DFT results

cubic Y2O3, Sn incorporated on the Y sublattice (SnY), charge +1, on the Y site with 6 O at 2.28 Å, atom: Y with 6 O at 2.24 to 2.38 Å, 3.5 Å from the defect
functional: r²SCAN ΔSCF
remark: such values missed their lab check, which had only other elements
ΔE_B(Y 3d) relative to the same site in the perfect lattice: 0.37 eV
Y 3d binding energy minus its site-averaged value in the defect-free lattice: 0.35 eV
initial-state Y 3d binding-energy shift with respect to the corresponding site in the pristine crystal: 0.37 eV
final-state contribution to the Y 3d core-level shift relative to the same site in the perfect crystal: 0.00 eV

amorphous Y2O3 on amorphous SiO2, Y atom (bonded to 6 O at 2.17 to 2.45 Å; 0.3 Å into the amorphous SiO2 from the interface) in a stack
functional: HSE06 ΔSCF
remark: atoms' shifts narrowly missed their lab check; one small model of the interface; includes this model's interface dipole
Y 3d BE shift (reference: mean peak position inside the amorphous Y2O3 film): 0.72 eV